Calculated properties

DFT (r2SCAN) gives an extra Co atom in organosilicate glass (SiCOH) whose bridges are one-quarter CH2 (charge state +2, EF at midgap, averaged over the lowest-energy site of each cell) (remark: not checked against measurements; the glass is a bond-switching model) a solution energy (against bulk Co) of 5.10 eV and a solution energy (against a free Co atom) of 0.47 eV.
DFT (r2SCAN) gives a Ga atom occupying a Zr lattice site in ZrB2 (zirconium diboride) [#191] (element-rich limits at μi = μi(pure element) or where a vacancy formation energy reaches zero, other compounds neglected) (remark: not checked against measurements; may not be converged with the cell's size) a solution energy (Zr-rich, Ga from bulk Ga) of 5.29 eV and a solution energy (B-rich, Ga from bulk Ga) of 2.09 eV.
r²SCAN+rVV10 on r²SCAN geometries predicts that Li interstitial in a-GeSe (charge state +1, EF at midgap, averaged over the lowest-energy site of each cell) (remark: not checked against measurements; a learned potential made the glass) has a solution energy (against bulk Li) of -1.81 eV and a solution energy (against a free Li atom) of -3.43 eV.
optB86b-vdW on r²SCAN geometries predicts that an Os atom occupying a Si lattice site in Ni2Si (dinickel silicide) [#62] (remark: not checked against measurements) has a solution energy (against bulk Os and bulk Si) of 3.40 eV.
r²SCAN+rVV10 on rescaled r²SCAN geometries gives the B interstitial in VSi2 (vanadium disilicide) [#180] (most favorable B site, 4 Si + 4 V coordination, μ_B = μ(α-rhombohedral B)) (remark: not checked against measurements) a solution energy (without zero-point energy) of 1.33 eV.
PBEsol on r²SCAN geometries gives an extra Fe atom in organosilicate glass (SiCOH) with CH2 as a quarter of its bridges (charge +2, Fermi level at mid-gap, mean over cells' lowest sites) (remark: not checked against measurements; the glass is a bond-switching model) a solution energy (against bulk Fe) of 5.47 eV and a solution energy (against a free Fe atom) of -0.19 eV.
RPBE on r²SCAN geometries predicts that a Hf atom occupying a Ta lattice site in Ta4N5 [#87] (element-rich limits at μi = μi(pure element) or where a vacancy formation energy reaches zero, other compounds neglected) (remark: not checked against measurements) has a solution energy (Ta-rich, Hf from bulk Hf) of -1.25 eV and a solution energy (N-rich, Hf from bulk Hf) of -3.02 eV.
RPBE on rescaled r²SCAN geometries predicts that He bound to the Au vacancy in AuAl2 (purple plague) [#225] (He neighbors: 8 Al + 5 Au, incl. vacancy formation energy, μ(He) from He(g), μ(Au) from elemental Au) (remark: not checked against measurements; a site further from the vacancy may bind it more) has a solution energy (without zero-point energy) of 3.86 eV and a solution energy (with zero-point energy from r2SCAN) of 3.95 eV.
DFT (r2SCAN) predicts that a Ta atom occupying a Zr lattice site in ZrSi2 (zirconium disilicide) [#63] (element-rich limits at μi = μi(pure element) or where a vacancy formation energy reaches zero, other compounds neglected) (remark: not checked against measurements) has a solution energy (Zr-rich, Ta from bulk Ta) of 0.98 eV and a solution energy (Si-rich, Ta from bulk Ta) of -0.61 eV.
PBEsol on r²SCAN geometries gives the Au interstitial in Ta5N6 [#193] (remark: not checked against measurements) a solution energy (against bulk Au) of 6.05 eV.
DFT (r2SCAN) gives Sb interstitial in a-AlN (charge state +3, EF at midgap, averaged over the lowest-energy site of each cell) (remark: not checked against measurements; a learned potential made the glass) a solution energy (against bulk Sb) of 4.93 eV and a solution energy (against a free Sb atom) of 2.39 eV.
PBEsol on r²SCAN geometries predicts that the vanadium interstitial in W2C (ditungsten carbide) [#162] (remark: not checked against measurements) has a solution energy (against bulk V) of 3.90 eV.